Simulation summary

Crystal & System & Method & Result \\
\hline
fourth intermediate in the aqueous oxidation of the Ge-Si bond of Ge(OH)2F-SiH3 (a cluster model of SiGe) by HO2⁻ & 3 further explicit waters, etchant at 1 mol/L, multistep oxidation; at this point: with the bond broken and nothing in its place & B3LYP-D4/C-PCM & length of the Ge–Si bond to the leaving group 5.270 Å \\
TS1 for Ge-Si hydrolysis of GeH$_{3}$-SiH$_{3}$ (SiGe cluster model) in water & 3 further explicit waters, in pure water, direct path with no adduct; at this point: Ge-O forms and Ge-Si breaks & B3LYP-D4/C-PCM & length of the Ge–Si bond to the leaving group 3.428 Å; magnitude of the imaginary frequency ν‡ 217 cm^-1; forming Ge–O bond distance 1.959 Å; bond angle between the attacking and departing groups 169 degrees \\
water-solvated GeH$_{3}$-SiH$_{3}$ & unreacted, with the bond to be attacked shown as a dash & B3LYP-D4/C-PCM & length of the Ge–Si bond to the leaving group 2.390 Å \\
first intermediate in the aqueous oxidation of the Ge-Si bond of Ge(SiH3)F2-SiH3 (a cluster model of SiGe) by peracetic acid & 3 further explicit waters, etchant at 1 mol/L, multistep oxidation; at this point: with the bond whole & B3LYP-D4/C-PCM & length of the Ge–Si bond to the leaving group 2.949 Å \\